Q: What does r2SCAN give for orthorhombic Ta-Nb-Au compound TaNb₆Au in Amm2, orthorhombic?
A: The elastic modulus c11 is 282 GPa, the elastic modulus c12 is 145 GPa, the elastic modulus c13 is 146 GPa, the elastic modulus c22 is 243 GPa, the elastic modulus c23 is 161 GPa and the elastic modulus c33 is 245 GPa.